Computed values

Formula & Space group & Case & Functional & Remark & Result & measured \\
\hline
hexagonal Al$_{2}$O$_{3}$ & P6$_{3}$/mmc & at 4 GPa & DFT (r2SCAN) & - & a 2.992 Å; length of lattice vector c 11.44 Å; density ρ 3.818 g/cm3; average nearest-neighbour interatomic distance 1.854 Å; shortest Al–neighbor distance in the first coordination shell 1.727 Å; first-shell Al bond distance (max.) 1.965 Å & Al2O3 (χ, P63/mmc) at ambient pressure: a = 5.63 Å, density = 3.35 g/cm³ \\
monoclinic VTa$_{2}$N$_{3}$ & Cm & - & DFT (PBEsol) & without LO-TO splitting & highest optical phonon frequency at Γ 683 cm^-1 & - \\
NaLuTe2 & R-3m & - & DFT (PBEsol) & - & directional harmonic mean hole mass ⟨1/m$_{h}$*⟩⁻¹ 0.281 mₑ; polycrystalline shear modulus in the Voigt-Reuss-Hill approximation 20.71 GPa; VRH Young's modulus 51.44 GPa; single-crystal elastic constant C11 70.93 GPa; single-crystal elastic constant C12 18.42 GPa; single-crystal elastic constant C13 19.50 GPa & - \\
tetragonal ordered Sn$_{0.5}$Ge$_{3.5}$C & I-4m2 & (100) plane strained biaxially by +2% & DFT (PBEsol) & doubtful & near-Fermi-level density of states (DOS, window half-width ≈ 0.2 eV) 0.295 states/eV per atom & - \\
rhombohedral Mo$_{3}$Nb$_{2}$ & R-3m & at 2 GPa & hybrid DFT (HSE06) & without LO-TO splitting & highest optical phonon frequency at Γ 258 cm^-1 & - \\
triclinic Ge$_{4}$RuP$_{4}$ & P1 & (001) plane strained biaxially by +1.5% & hybrid DFT (HSE06) & - & lowest zone-centre optic mode frequency (negative when imaginary) 138.8 cm^-1 & - \\
Mg3GaO & Pm-3m & - & DFT (r2SCAN) & - & calculated electronic band gap 0.00 eV & - \\
LaSn3P4 & Pm-3m & - & DFT-LDA & - & K$_{0}$ 79 GPa & - \\
tetragonal Al$_{3}$Mn$_{4}$Si & P4/mmm & - & DFT-LDA & - & magnetic moment 0.69 μB/atom & - \\
Mg2Cd2SeTe3 & Fmm2 & - & DFT (PBEsol) & - & directional harmonic mean hole mass ⟨1/m$_{h}$*⟩⁻¹ 0.302 mₑ; polycrystalline shear modulus in the Voigt-Reuss-Hill approximation 13.26 GPa; VRH Young's modulus 35.92 GPa; ν$_{VRH}$ 0.355; aggregate compressional wave velocity V$_{P}$ 3.514 km/s & - \\
trigonal Ca$_{2}$SrTe$_{3}$ & P-3m1 & - & DFT (PBEsol) & - & Debye temperature Θ$_{D}$ from the average sound velocity 234.2 K & - \\
MnFe2Al3 & P4/mmm & - & DFT-LDA & - & near-Fermi-level density of states (DOS, window half-width ≈ 0.2 eV) 1.047 states/eV per atom; spin polarization P close to the Fermi level -45.33 %; highest spin moment of any atom 1.988 μ_B & - \\
tetragonal Hg$_{2}$GeSiAs$_{4}$ & I-42m & - & DFT-LDA & - & ΔH$_{f}$ 0.08 eV per atom & - \\
zinc-blende CdTe & F-43m & +3% uniaxial strain along [110] & DFT (PBEsol) & - & calculated electronic band gap 0.56 eV & unstrained CdTe (zinc blende, F-43m): band gap = 1.5 eV \\
MgZn3STe3 & Amm2 & - & PET-OMat-S (machine-learned potential) & - & ΔH$_{f}$ -0.57 eV per atom & - \\
cubic ZrBa$_{6}$S$_{8}$ & Fm-3m & - & DFT (PBEsol) & doubtful & directional harmonic mean hole mass ⟨1/m$_{h}$*⟩⁻¹ 0.796 mₑ & - \\
antifluorite Mg$_{2}$Si & - & (111) plane strained biaxially by +1% & LAK & - & calculated electronic band gap 0.74 eV & unstrained Mg2Si (antifluorite, Fm-3m): band gap = 0.77 eV (0 K) \\
trigonal AlGa$_{4}$BSb$_{6}$ & P3m1 & - & DFT (PBEsol) & - & V/N 26.8 Å³ per atom & - \\
orthorhombic Ag$_{2}$AuNi$_{5}$ & Fmm2 & - & DFT (r2SCAN) & doubtful & ΔH$_{f}$ 0.25 eV per atom & - \\
Pt4AgTi3Cu2 & Pmmm & - & BLYP & - & calculated electronic band gap 0.00 eV & - \\
CaBeF4 & I41/a & - & hybrid DFT (HSE06) & - & CBM effective mass 0.56 mₑ & - \\
BeCdHgTe3 & Cm & - & DFT (PBEsol) & doubtful & static dielectric constant κ 14.3 & - \\
cubic antiperovskite Ca$_{3}$GeO & Pm-3m & - & DFT (r2SCAN) & without LO-TO splitting & highest optical phonon frequency at Γ 347 cm^-1 & - \\
orthorhombic Al$_{4}$InP$_{3}$As$_{2}$ & Imm2 & (001) plane strained biaxially by -1.2% & hybrid DFT (HSE06) & - & calculated direct band gap 2.271 eV; E(ε) − E(0) 2.515 meV per atom; average in-plane stress (tensile positive) -1.517 GPa & - \\